First-principles data

θ-Al2O3 [C2/m], Ga on Al's site next to N on O's site, in its lowest form at each charge / HSE06 hybrid DFT (remark: the supercell may bias an open shell's anisotropy; its two charges lie on unlike sites or axes; not checked against measurements) / Fermi level above EV at which the stable charge state changes between 0 and -1, for a hydrostatic volume change of -1.5% 2.634 eV / Fermi level above EV at which the stable charge state changes between 0 and -1, for a hydrostatic volume change of +1.5% 2.589 eV / (0/-1) charge transition level above the VBM at -2% biaxial strain in the (001) plane 2.636 eV / (0/-1) charge transition level above the VBM at +2% biaxial strain in the (001) plane 2.622 eV / defect level E(0/-1) − Ev, uniaxially stressed along [100] to -1% strain 2.611 eV / defect level E(0/-1) − Ev, uniaxially stressed along [100] to +1% strain 2.613 eV